First-principles data

r2SCAN+U+rVV10 shifted to the HSE06 gap gives the rubidium manganese palladium chloride RbMnPdCl6 [#8] a n_∞ of 3.34, an electronic dielectric constant of 11.1, a birefringence in the long-wavelength limit of 2.930, an optical anisotropy Δn (589 nm) of 2.025, a lowest photon energy with direct absorption coefficient α_dir ≥ 1 μm⁻¹ of 1.37 eV and a calculated blueshift of the absorption onset from the bandgap of 0.00 eV.
r2SCAN+U shifted to the HSE06 gap predicts that the rubidium iron oxide Rb2FeO4 [#62] has a n_∞ of 1.87, an electronic dielectric constant of 3.49, a refractive index n (λ = 589 nm) of 1.94, a birefringence in the long-wavelength limit of 0.022, an optical anisotropy Δn (589 nm) of 0.025 and a V_d of 15.
r2SCAN+rVV10 shifted to the HSE06 gap predicts that Br5Cs6H [#12] has a n_∞ of 1.63, an electronic dielectric constant of 2.66, a refractive index n (λ = 589 nm) of 1.66, a birefringence in the long-wavelength limit of 0.000, an optical anisotropy Δn (589 nm) of 0.001 and a V_d of 31.
r2SCAN+rVV10 shifted to the HSE06 gap predicts that ordered Cs0.5Li0.5AgBr2 [#23] has a n_∞ of 1.87, an electronic dielectric constant of 3.48, a refractive index n (λ = 589 nm) of 1.92, a birefringence in the long-wavelength limit of 0.089, an optical anisotropy Δn (589 nm) of 0.097 and a V_d of 23.
r2SCAN shifted to the HSE06 gap predicts that AcCoIO6 [#149] has a n_∞ of 1.90, an electronic dielectric constant of 3.61, a refractive index n (λ = 589 nm) of 1.94, a birefringence in the long-wavelength limit of 0.070, an optical anisotropy Δn (589 nm) of 0.096 and a V_d of 23.
r2SCAN shifted to the HSE06 gap gives the rubidium sodium chromium hydride Rb2NaCrH6 [#225] a n_∞ of 1.72, an electronic dielectric constant of 2.94, a refractive index n (λ = 589 nm) of 1.75, a V_d of 29, a lowest photon energy with direct absorption coefficient α_dir ≥ 1 μm⁻¹ of 5.37 eV and a calculated blueshift of the absorption onset from the bandgap of 0.83 eV.
r2SCAN+rVV10 shifted to the HSE06 gap gives the francium lithium plutonium iodide Fr2LiPuI6 [#225] a n_∞ of 1.88, an electronic dielectric constant of 3.52, a refractive index n (λ = 589 nm) of 1.92, a V_d of 27, a lowest photon energy with direct absorption coefficient α_dir ≥ 1 μm⁻¹ of 3.42 eV and a calculated blueshift of the absorption onset from the bandgap of 0.50 eV.
r2SCAN+rVV10 shifted to the HSE06 gap predicts that C5H13N3O4S [P-1] has a n_∞ of 1.72, an electronic dielectric constant of 2.95, a refractive index n (λ = 589 nm) of 1.76, a birefringence in the long-wavelength limit of 0.321, an optical anisotropy Δn (589 nm) of 0.361 and a V_d of 24.
r2SCAN+U shifted to the HSE06 gap predicts that the potassium calcium cerium bromide KCaCeBr6 [#163] has a n_∞ of 1.62, an electronic dielectric constant of 2.62, a refractive index n (λ = 589 nm) of 1.64, a birefringence in the long-wavelength limit of 0.017, an optical anisotropy Δn (589 nm) of 0.018 and a V_d of 50.
r2SCAN+rVV10 shifted to the HSE06 gap gives ordered TlSn0.5Ge0.5Cl3 [#8] a n_∞ of 2.04, an electronic dielectric constant of 4.18, a refractive index n (λ = 589 nm) of 2.13, a birefringence in the long-wavelength limit of 0.053, an optical anisotropy Δn (589 nm) of 0.062 and a V_d of 15.
r2SCAN shifted to the HSE06 gap predicts that Ac2H3Sb [#12] has a n_∞ of 3.08, an electronic dielectric constant of 9.46, a refractive index n (λ = 589 nm) of 3.76, a birefringence in the long-wavelength limit of 0.112, an optical anisotropy Δn (589 nm) of 0.227 and a lowest photon energy with direct absorption coefficient α_dir ≥ 1 μm⁻¹ of 1.56 eV.
r2SCAN+rVV10 shifted to the HSE06 gap gives C4H2Cl2O3 [#2] a n_∞ of 1.73, an electronic dielectric constant of 2.99, a refractive index n (λ = 589 nm) of 1.76, a birefringence in the long-wavelength limit of 0.109, an optical anisotropy Δn (589 nm) of 0.126 and a V_d of 28.
r2SCAN+U shifted to the HSE06 gap predicts that the yttrium uranium chloride YUCl6 [#148] has a n_∞ of 1.80, an electronic dielectric constant of 3.25, a refractive index n (λ = 589 nm) of 1.86, a birefringence in the long-wavelength limit of 0.009, an optical anisotropy Δn (589 nm) of 0.014 and a V_d of 16.
r2SCAN shifted to the HSE06 gap predicts that AsCaNaO4 [#62] has a n_∞ of 1.64, an electronic dielectric constant of 2.68, a refractive index n (λ = 589 nm) of 1.65, a birefringence in the long-wavelength limit of 0.027, an optical anisotropy Δn (589 nm) of 0.028 and a V_d of 55.
r2SCAN shifted to the HSE06 gap + SOC gives AsAuF6 [#206] a n_∞ of 1.63, an electronic dielectric constant of 2.65, a refractive index n (λ = 589 nm) of 1.68, a lowest photon energy with direct absorption coefficient α_dir ≥ 1 μm⁻¹ of 2.53 eV, a calculated blueshift of the absorption onset from the bandgap of 0.47 eV and a lowest photon energy with direct absorption coefficient α_dir ≥ 10 μm⁻¹ of 5.44 eV.
r2SCAN+U shifted to the HSE06 gap gives the barium strontium manganese oxide BaSrMn2O5 [#123] a n_∞ of 2.16, an electronic dielectric constant of 4.68, a refractive index n (λ = 589 nm) of 2.26, a birefringence in the long-wavelength limit of 0.147, an optical anisotropy Δn (589 nm) of 0.185 and a V_d of 14.